Computed values

Calculations on the (110) surface of IrNi4 (I4/m) (11.9 Å film) with PET-OMat-S (machine-learned potential) yield a surface energy of 2.37 J/m².
With r2SCAN, we obtain for a (100) surface slab of TlHBr2 (thickness: approx. 7 Å, indexing: ordered cell, substitution: Cl for outermost Br) an ionization energy of 6.40 eV.
With LDA, we obtain for WScN3(001) surface (P21/m) (film thickness 15.0 Å) (remark: doubtful: it includes the strain energy of another functional's geometry) a surface energy of 1.18 J/m².
Calculations on a zirconium-for-barium substitution (6-fold site) in V2Ba3O8 (R-3m) (8.33% Zr doping) with vdW-DF2 (remark: doubtful: the cell's symmetry or starting geometry may have kept it from a lower structure) yield a largest local magnetic moment (spin contribution) of 0.312 Bohr magnetons.